{"compound": "SiO2(101) (α-cristobalite, OSiMe3: 2.4 nm⁻², OH: 2.4 nm⁻²)", "system": "surface C atom (bonded to 3 H, and to B of the adsorbate; 1.1 Å below the adsorbate-free surface's top heavy atom) beside reacted BCl3 (split into CH3BCl2 (with CH3 from the slab, with no bond to the surface) and Cl (on Si)), adsorbed at a surface density of 0.61 × 10¹⁴ per cm²", "method": "r²SCAN ΔSCF on r²SCAN+rVV10 geometries", "remark": "its lab check passed, but had no case like this; one of several forms of this termination; other products may be lower", "C 1s core-electron binding energy (CEBE) from the adsorbate-free substrate's vacuum level on a scale anchored to one measured line [eV]": 288.86}
{"compound": "clean Ru(0001)", "system": "C atom (bonded to 3 H and C; one of 4 alike) of intact adsorbed Hf(NEtMe)4, adsorbed at a surface density of 0.63 × 10¹⁴ per cm²", "method": "r²SCAN ΔSCF on r²SCAN+rVV10 geometries", "remark": "its lab check passed, but had no case like this", "C 1s BE (vs. EF, one-point calibration to experiment) [eV]": 284.73}
{"compound": "Si(100)-(2×1), with one H on each dimer atom", "system": "C atom (in C2H6In; bonded to 3 H and In; one of 2 alike) of the adsorbed product of the step Si-H* + InMe3 → Si-InMe2* + CH4, coverage 0.85 per nm²", "method": "PBEsol ΔSCF on r²SCAN+rVV10 geometries", "remark": "its lab check passed, but had no case like this; the product may have lower forms", "C 1s core-electron binding energy (CEBE) from the adsorbate-free substrate's vacuum level on a scale anchored to one measured line [eV]": 288.50}
{"compound": "Mo(110), with half a layer of O in threefold hollows (2×1)", "system": "C atom (bonded to 2 H, C and Ru) of intact adsorbed RuCpEt(CO)2, coverage 0.89 per nm²", "method": "RPBE ΔSCF on r²SCAN+rVV10 geometries", "remark": "its lab check passed, but had no case like this", "C 1s BE (vs. EF, one-point calibration to experiment) [eV]": 283.38}